Computed values

Q: What does r2SCAN+U+rVV10 shifted to the HSE06 gap give for Cs3Rb3MnCl8 [R-3m, no. 166]?
A: The n_o(589 nm) is 1.57 and the c-axis refractive index at 589 nm is 1.58.

Task: estimate the r2SCAN+rVV10 shifted to the HSE06 gap result for Cs2SiP2 [Ibam, no. 72].
Answer: n_a(589 nm) 2.43, refractive index n_b at 589 nm 2.46 and c-axis refractive index at 589 nm 2.82

Q: What does r2SCAN+rVV10 shifted to the HSE06 gap give for C7H13NO4 [Pc]?
A: The refractive index at 589 nm in a direction 44° from the a axis is 1.57, the refractive index n_b at 589 nm is 1.59 and the principal index of refraction at λ = 589 nm with vibration direction 16° from c is 1.66.

Task: estimate the r2SCAN shifted to the HSE06 gap result for Cd3(SeO3)2(SeO4) [P2_1, no. 4].
Answer: RI (589 nm, ⊥ bc plane) 1.84, c-axis refractive index at 589 nm 1.92 and refractive index n_b at 589 nm 1.93

Q: What does r2SCAN+rVV10 shifted to the HSE06 gap give for C14H18ClNO3 [P-1, no. 2]?
A: The refractive index at 589 nm in a direction 41° from the a axis is 1.54, the index of refraction at 50° to the b-axis for a wavelength of 589 nm is 1.73 and the principal index of refraction at λ = 589 nm with vibration direction 25° from c is 1.86.

Q: What does r2SCAN shifted to the HSE06 gap give for InGa3O6 [Cm]?
A: The principal index of refraction at λ = 589 nm with vibration direction 20° from c is 1.90, the refractive index n_b at 589 nm is 1.93 and the refractive index at 589 nm in a direction 39° from the a axis is 1.95.

Q: What does r2SCAN+rVV10 shifted to the HSE06 gap give for RbGdCdTe3 [Cmcm, no. 63]?
A: The n_a(589 nm) is 2.92, the refractive index n_b at 589 nm is 2.69 and the c-axis refractive index at 589 nm is 2.90.

Task: estimate the r2SCAN shifted to the HSE06 gap result for Ba7Nb(BO3)6 [R-3].
Answer: n_o(589 nm) 1.78 and c-axis refractive index at 589 nm 1.79

Q: What does r2SCAN+rVV10 shifted to the HSE06 gap give for W2MoSe4S2 [P3m1, no. 156]?
A: The n_o(589 nm) is 4.78 and the c-axis refractive index at 589 nm is 3.22.

Task: estimate the r2SCAN shifted to the HSE06 gap result for SrTe2O5 [P21/c].
Answer: refractive index n_b at 589 nm 1.85, refractive index at 589 nm in a direction 39° from the a axis 1.88 and principal index of refraction at λ = 589 nm with vibration direction 14° from c 1.98

Task: estimate the r2SCAN+rVV10 shifted to the HSE06 gap result for C13H11ClO4 [P-1].
Answer: refractive index at 589 nm in a direction 29° from the a axis 1.61, index of refraction at 38° to the b-axis for a wavelength of 589 nm 1.85 and principal index of refraction at λ = 589 nm with vibration direction 46° from c 2.13

Q: What does r2SCAN+rVV10 shifted to the HSE06 gap give for SrBi2SnS6 [R3]?
A: The n_o(589 nm) is 3.58 and the c-axis refractive index at 589 nm is 3.48.

Task: estimate the r2SCAN+rVV10 shifted to the HSE06 gap result for Cd3PCl3 [Pnma, no. 62].
Answer: n_a(589 nm) 2.20, refractive index n_b at 589 nm 2.22 and c-axis refractive index at 589 nm 2.26

Q: What does r2SCAN shifted to the HSE06 gap give for Ba4VN4 [P-1, no. 2]?
A: The index of refraction at 48° to the b-axis for a wavelength of 589 nm is 2.67, the refractive index at 589 nm in a direction 52° from the a axis is 2.85 and the principal index of refraction at λ = 589 nm with vibration direction 23° from c is 2.86.

Task: estimate the r2SCAN+rVV10 shifted to the HSE06 gap result for Sr3Th2HfP6 [C2/m, no. 12].
Answer: n(589 nm, E ⊥ ab) 3.19, refractive index n_b at 589 nm 3.75 and n_a(589 nm) 3.76

Q: What does r2SCAN+U shifted to the HSE06 gap give for Sr2NiWO6 [C2/m, no. 12]?
A: The refractive index n_b at 589 nm is 2.18, the RI at 589 nm (almost normal to the bc plane) is 2.19 and the principal index of refraction at λ = 589 nm with vibration direction 3° from c is 2.20.

Q: What does r2SCAN shifted to the HSE06 gap give for MgTeO4 [P2_1/c, no. 14]?
A: The principal index of refraction at λ = 589 nm with vibration direction 24° from c is 1.90, the refractive index n_b at 589 nm is 1.92 and the refractive index at 589 nm in a direction 47° from the a axis is 1.96.

Task: estimate the r2SCAN shifted to the HSE06 gap result for AgCrS2 [P63/mmc].
Answer: n_o(589 nm) 3.13 and c-axis refractive index at 589 nm 3.18

Q: What does r2SCAN shifted to the HSE06 gap give for NpTa2N5 [Cmcm]?
A: The n_a(589 nm) is 3.27, the refractive index n_b at 589 nm is 3.33 and the c-axis refractive index at 589 nm is 3.71.

Task: estimate the r2SCAN+rVV10 shifted to the HSE06 gap result for K2U2SnTe6 [C2/m, no. 12].
Answer: refractive index at 589 nm in a direction 3° from the a axis 0.57, refractive index n_b at 589 nm 2.12 and refractive index at 589 nm nearly normal to the ab plane 2.53

Task: estimate the r2SCAN+U shifted to the HSE06 gap result for TlCdVF6 [Imma, no. 74].
Answer: n_a(589 nm) 1.67, refractive index n_b at 589 nm 1.62 and c-axis refractive index at 589 nm 1.67

Q: What does r2SCAN shifted to the HSE06 gap give for ZnPbP14 [Pnma, no. 62]?
A: The n_a(589 nm) is 3.39, the refractive index n_b at 589 nm is 3.73 and the c-axis refractive index at 589 nm is 3.63.

Task: estimate the r2SCAN shifted to the HSE06 gap result for Cs3Sn2(SO4)2Cl3 [C2/m].
Answer: refractive index at 589 nm in a direction 21° from the a axis 1.73, principal index of refraction at λ = 589 nm with vibration direction 28° from c 1.77 and refractive index n_b at 589 nm 1.78

Task: estimate the r2SCAN shifted to the HSE06 gap result for Zn2As2O7 [C2/c].
Answer: principal index of refraction at λ = 589 nm with vibration direction 45° from c 1.79, refractive index at 589 nm in a direction 35° from the a axis 1.82 and refractive index n_b at 589 nm 1.83

Q: What does r2SCAN+U shifted to the HSE06 gap give for TlNiCo3O8 [C2/m, no. 12]?
A: The refractive index at 589 nm in a direction 5° from the a axis is 3.03, the refractive index at 589 nm nearly normal to the ab plane is 3.04 and the refractive index n_b at 589 nm is 3.52.

Q: What does r2SCAN+rVV10 shifted to the HSE06 gap give for SrYbI2F2 [P4mm, no. 99]?
A: The n_o(589 nm) is 1.92 and the c-axis refractive index at 589 nm is 1.85.

Task: estimate the r2SCAN+rVV10 shifted to the HSE06 gap result for C5H5NCl2 [P2_1/m, no. 11].
Answer: refractive index at 589 nm in a direction 41° from the a axis 1.57, refractive index n_b at 589 nm 1.90 and principal index of refraction at λ = 589 nm with vibration direction 30° from c 2.05

Q: What does r2SCAN+rVV10 shifted to the HSE06 gap give for AgGa2Br8 [C2/m, no. 12]?
A: The refractive index at 589 nm in a direction 8° from the a axis is 1.84, the refractive index n_b at 589 nm is 2.33 and the refractive index at 589 nm nearly normal to the ab plane is 2.08.

Task: estimate the r2SCAN shifted to the HSE06 gap result for Sc2Se3 [Immm].
Answer: n_a(589 nm) 3.49, refractive index n_b at 589 nm 3.16 and c-axis refractive index at 589 nm 3.27

Q: What does r2SCAN+rVV10 shifted to the HSE06 gap give for KGeAs [P6_3mc, no. 186]?
A: The n_o(589 nm) is 4.00 and the c-axis refractive index at 589 nm is 2.95.

Q: What does r2SCAN+rVV10 shifted to the HSE06 gap give for BaAgBiS3 [P2_1/m, no. 11]?
A: The RI (589 nm, ⊥ bc plane) is 2.95, the c-axis refractive index at 589 nm is 3.01 and the refractive index n_b at 589 nm is 3.10.

Task: estimate the r2SCAN+rVV10 shifted to the HSE06 gap result for C10H10O4S2 [P-1].
Answer: principal index of refraction at λ = 589 nm with vibration direction 24° from c 1.61, refractive index at 589 nm in a direction 25° from the a axis 1.92 and index of refraction at 32° to the b-axis for a wavelength of 589 nm 2.12